MoNiSi [F-43m], (110) surface, 4.0 Å film
functional: PBE
γ_surf: 1.70 J/m²

C1 N2 V3(10-10) surface [P-3m1, trigonal], 10.1 Å film
functional: PET-OMat-S (machine-learned potential)
γ_surf: 2.07 J/m²

rhombohedral aluminum carbide(11-20) surface [R-3m, rhombohedral], 6.7 Å film
functional: WC
remark: doubtful: it includes the strain energy of another functional's geometry
γ_surf: 2.08 J/m²

Hf1 N3 Zr2(10-10) surface [P-3m1, trigonal], 11.2 Å film
functional: LDA
remark: doubtful: it includes the strain energy of another functional's geometry
γ_surf: 2.93 J/m²